First-principles data

## baddeleyite-type hafnia, hafnium self-interstitial (Hf_{i}), total magnetic moment 1 μB for q = +1 and 0 μB for q = 0, metastable configuration at q = 0
DD-r2SCAN results
remark: such barriers missed their lab check, and real ones can be far lower
classical barrier for electron capture at charge state +1 (configuration-coordinate diagram): 0.09 eV
Marcus-theory energy barrier to electron capture, initial charge +1: 0.05 eV